DFT results

## Y4Zn3Al in Pmmm
r2SCAN results
electrical resistivity due to phonon scattering at 300 K in the direction of highest conductivity (r²SCAN plus any spin-orbit coupling correction): 37.65 micro-ohm cm

## full-Heusler Ni2TiIn
r2SCAN results
electrical resistivity due to phonon scattering at 300 K in the direction of highest conductivity (r²SCAN plus any spin-orbit coupling correction): 55.53 micro-ohm cm
density × phonon-limited electrical resistivity at 300 K: 462.7 μΩ cm g/cm³

## Ba4AsSBr2 in P2/m
r2SCAN results
electrical resistivity due to phonon scattering at 300 K in the direction of highest conductivity (r²SCAN plus any spin-orbit coupling correction): 37.06 micro-ohm cm

## Ca3AlGe3 in Imm2, spin-orbit: if heavy
r2SCAN results
electrical resistivity due to phonon scattering at 300 K in the direction of highest conductivity (r²SCAN plus any spin-orbit coupling correction): 49.26 micro-ohm cm
resistivity anisotropy ρ_max/ρ_min (r2SCAN, with any spin-orbit correction): 4.68
phonon contribution to the electrical resistivity at 77 K (Ziman formula): 16.10 micro-ohm cm
r2SCAN phonon-limited temperature coefficient of resistivity α at 300 K with any correction for spin-orbit coupling: 0.353 % per K
electron transport relaxation time τtr at 300 K (Drude model, r2SCAN, incl. any SOC correction): 6.9 fs
r2SCAN plasma energy including any spin-orbit correction: 2.85 eV

## Sc6SeS5 in C2/m
r2SCAN results
electrical resistivity due to phonon scattering at 300 K in the direction of highest conductivity (r²SCAN plus any spin-orbit coupling correction): 37.55 micro-ohm cm

## Y5Ti3N8 in R-3m
r2SCAN results
electrical resistivity due to phonon scattering at 300 K in the direction of highest conductivity (r²SCAN plus any spin-orbit coupling correction): 37.89 micro-ohm cm
density × phonon-limited electrical resistivity at 300 K: 242.1 μΩ cm g/cm³

## TiNb4C4 in C2/m, spin-orbit: if heavy
r2SCAN results
electrical resistivity due to phonon scattering at 300 K in the direction of highest conductivity (r²SCAN plus any spin-orbit coupling correction): 17.83 micro-ohm cm
resistivity anisotropy ρ_max/ρ_min (r2SCAN, with any spin-orbit correction): 1.79
phonon contribution to the electrical resistivity at 77 K (Ziman formula): 1.79 micro-ohm cm
r2SCAN phonon-limited temperature coefficient of resistivity α at 300 K with any correction for spin-orbit coupling: 0.450 % per K
electron transport relaxation time τtr at 300 K (Drude model, r2SCAN, incl. any SOC correction): 16.3 fs
r2SCAN plasma energy including any spin-orbit correction: 3.71 eV

## TiNb3C4 in Cmmm
r2SCAN results
electrical resistivity due to phonon scattering at 300 K in the direction of highest conductivity (r²SCAN plus any spin-orbit coupling correction): 22.05 micro-ohm cm